Computed values

Formula, System, Theory, Remark, Core-level O 1s binding-energy shift (relative to its element's mean in the defect-free film) [eV]
low-density a-InGaZnO4 (ρ = 5.24 g/cm³), "O atom (neighbours Ga at 1.80 Å (which has 4 O), Zn at 1.93 Å (4 O), Zn at 1.93 Å (4 O); 2.57 Å from the defect) at an O vacancy holding one H (charge +1; as H on metal; the missing O was bonded to 1 Ga and 2 Zn; nearest metals Ga at 1.6 Å, Zn at 2.0 Å, Zn at 2.1 Å, Zn at 3.4 Å and Ga at 3.6 Å)", r2SCAN ΔSCF, "not checked against measurements; a learned potential made the glass; without the cell's charged background, about 0.2 eV higher per unit of positive charge", 0.30